DFT results

Within r2SCAN meta-GGA, Ac1 O1 P1 Tc1 in P4/nmm, tetragonal is found to have an unscreened Drude plasma frequency ħω_p of 3.47 eV, a minimum principal-axis bare plasma energy ħω_p,min of 0.36 eV, an energy of the lowest plasmon mode of 15.76 eV, a percentage of solar radiation absorbed by an opaque slab of 63 %, a fraction of daylight transmitted by a 10-nm-thick film of 59 % and a hyperbolic bandwidth of 0.60 eV.
Within r2SCAN meta-GGA, Cr2 Ni1 Rh9 in P4/mmm, tetragonal is found to have a principal component of the electric field gradient at the chromium site of -0.24 ×10²¹ V/m², an electric field gradient asymmetry η at the chromium nucleus of 0.00, a Cr NQCC (absolute value) of 0.859 MHz, a highest-frequency Cr NQR line of 0.429 MHz, a principal component of the electric field gradient at the nickel site of -0.47 ×10²¹ V/m² and an electric field gradient asymmetry η at the nickel nucleus of 0.00.
Within HSE06 hybrid DFT, Ca(OH)I·4H2O in P-1, triclinic is found to have a calculated energy gap of 4.41 eV.
Within r2SCAN meta-GGA, Ag4 Ga1 La2 Zn3 in P-4m2, tetragonal is found to have a reflectance at a wavelength of 450 nm of 59 %, a reflectance at a wavelength of 550 nm of 67 %, a reflectance at a wavelength of 633 nm of 68 % and a reflectance at a wavelength of 650 nm of 70 %.
Ba1 Co2 Ge2 in I4/mmm, tetragonal was studied in r2SCAN meta-GGA, where its formation energy from the elements equals -0.33 eV/atom.
Within r2SCAN meta-GGA, Cl1 Lu1 Mo1 O4 in P-1, triclinic is found to have an electron effective mass along an axis tilted 18 degrees from [1−1−1] of 1.4 m_0, an electron effective mass along an axis tilted 18 degrees from [1−11] of 2.2 m_0 and an electron effective mass along an axis tilted 21 degrees from [11−1] of 2.7 m_0.
Ag3 Au2 Sr3 in Cmcm, orthorhombic was studied in r2SCAN meta-GGA, where its N(EF) with SOC equals 0.38 per eV per atom.
Within r2SCAN meta-GGA, Ga1 Ni8 Zr3 in R3m, rhombohedral is found to have a Zr 4d projected DOS at the Fermi level (states/eV per Zr atom) of 0.54, a Ni 3d projected DOS at the Fermi level (states/eV per Ni atom) of 0.57, a Ga 4s projected DOS at the Fermi level (states/eV per Ga atom) of 0.066 and a Ga 4p projected DOS at the Fermi level (states/eV per Ga atom) of 0.41.
Sc2MgAg2 in P4/mbm was studied in r2SCAN meta-GGA, where its real part ε1 of the complex permittivity for 633 nm light equals -6.9 and its imaginary part of the relative permittivity at 633 nm equals 14.
Within HSE06 hybrid DFT, Ge1 Ni1 O6 Pt1 in P-31c, trigonal is found to have a calculated energy gap of 0.00 eV.
CaRuSi3 in I4mm was studied in r2SCAN meta-GGA, where its lightness in the CIE L*a*b* color space equals 81, its CIELAB a* equals 1, its CIELAB b* equals 8 and its C* (CIELAB color) equals 8.
Within r2SCAN meta-GGA, Si11 Sr8 in Imm2, orthorhombic is found to have a resistivity × MFP, worst axis of 116 ×10⁻¹⁶ Ω m².